Calculations on the Vac_O-Hᵢ complex in monoclinic zirconium oxide (P2₁/c, no. 14) (charge -2, spin 1/2, on the O site with 4 Zr at a mean 2.21 Å, about C1 symmetry, nucleus: Zr with 1 H at 1.98 Å and 6 O at 2.12 to 2.31 Å, 3.28 Å from the atom with the most spin) with PBEsol on HSE06 geometries (remark: not checked against measurements) yield a ⁹¹Zr quadrupole coupling constant CQ of -13.6 MHz.